First-principles data

According to revPBE, tetragonal ScSnSe2I (I-4m2) (uniaxial [001] strain of +2%) has an energy relative to the unstrained cell of 2.162 meV/atom and a uniaxial stress, positive in tension of 0.996 GPa. According to MACE-MPA-0+D3(BJ) (machine-learned potential), Mg5Zn2O7 (C2/m) (+1.5% biaxial strain in the (100) plane) has an energy relative to the unstrained cell of 4.436 meV/atom and a mean in-plane stress, positive in tension of 4.872 GPa. At the PET-OMat-S (machine-learned potential) level, antiperovskite MnFe3N (-3% strain along [110], no Poisson relaxation) shows an energy relative to the unstrained cell of 7.530 meV/atom and a uniaxial stress, positive in tension of -7.567 GPa. According to GFN1-xTB (tight binding), rutile-type RuO2 ((001) in-plane biaxial strain of -1%) has an energy relative to the unstrained cell of 1.809 meV/atom and a mean in-plane stress, positive in tension of -3.121 GPa. According to rigid-ion Morse (force field), monoclinic MgZn5O6 (Cm) ((001) in-plane biaxial strain of +1.6%, no out-of-plane cell relaxation) has an energy relative to the unstrained cell of 5.601 meV/atom and a mean in-plane stress, positive in tension of 4.629 GPa. According to LDA, a nanosheet of GeS (+1.2% in-plane uniaxial strain perpendicular to the shortest lattice vector) has an energy relative to the unstrained cell of 0.157 meV/atom and a uniaxial stress, positive in tension of 0.108 N/m. According to PET-OMAD-S (machine-learned potential), trigonal TiCr3Al2C2 (P3m1) (+2.4% strain along [11-20], no Poisson relaxation) has an energy relative to the unstrained cell of 5.791 meV/atom and a uniaxial stress, positive in tension of 6.622 GPa. At the PET-OMAD-S (machine-learned potential) level, monoclinic TiGeSiO6 (P2) (uniaxial [010] strain of -1%) shows an energy relative to the unstrained cell of 0.276 meV/atom and a uniaxial stress, positive in tension of -0.548 GPa. According to r2SCAN, 19H-SiC (P3m1) (+0.75% biaxial strain in the (11-20) plane) has an energy relative to the unstrained cell of 2.024 meV/atom and a mean in-plane stress, positive in tension of 4.247 GPa. According to PET-OMat-S+D3(BJ) (machine-learned potential), trigonal Mo2S3Te (P3m1) ((0001) in-plane biaxial strain of -4.5%) has an energy relative to the unstrained cell of 56.52 meV/atom and a mean in-plane stress, positive in tension of -11.54 GPa. According to PBE, monoclinic GeSiN2O (P21) (uniaxial [010] strain of -2%) has an energy relative to the unstrained cell of 4.519 meV/atom and a uniaxial stress, positive in tension of -5.021 GPa. At the MACE-MPA-0 (machine-learned potential) level, tetragonal Sc3In2N5 (I4/mmm) ((110) in-plane biaxial strain of +0.75%) shows an energy relative to the unstrained cell of 1.290 meV/atom and a mean in-plane stress, positive in tension of 2.229 GPa.